Computed values

1. orthorhombic ZnCa₃O₄ (space group Cmmm, #65): LDA heat of formation -2.8 eV atom⁻¹
2. rhombohedral Mo₂Ta₃ (space group R3̄m, #166): PET-OMat-S (machine-learned potential) heat of formation -0.2 eV atom⁻¹
3. monoclinic MoWTaZr (space group Pm, #6): r²SCAN+rVV10 heat of formation 0.1 eV atom⁻¹
4. orthorhombic ordered BaZn₀.₂₅Cd₀.₇₅Sn (space group Imm2, #44): MACE-MPA-0 (machine-learned potential) heat of formation -0.5 eV atom⁻¹
5. Nb5VIn2 (space group I4/mmm): PET-OMAD-S (machine-learned potential) heat of formation 0.0 eV atom⁻¹
6. tetragonal AgLaMgCa (space group P4mm, #99): WC (remark: doubtful: it includes the strain energy of another functional's geometry) heat of formation -0.2 eV atom⁻¹
7. triclinic ZrHgAg₂S₂TeSe (space group P1, #1): HSE06 heat of formation -0.6 eV atom⁻¹
8. cubic PbLiNa₂ (space group F4̄3m, #216): LDA heat of formation -0.2 eV atom⁻¹
9. orthorhombic MoTi₃N₂ (space group Imm2, #44): PET-OMat-S (machine-learned potential) heat of formation -1.1 eV atom⁻¹
10. monoclinic ordered Mg₀.₅Hg₀.₅Se (space group C2/m, #12): WC (remark: doubtful: it includes the strain energy of another functional's geometry) heat of formation -0.7 eV atom⁻¹
11. CuIn2 (space group Fm-3m): PBEsol heat of formation 0.0 eV atom⁻¹
12. monoclinic ZnCu₂ICl₃ (space group Cm, #8): PET-OMat-S+D3(BJ) (machine-learned potential) heat of formation -0.8 eV atom⁻¹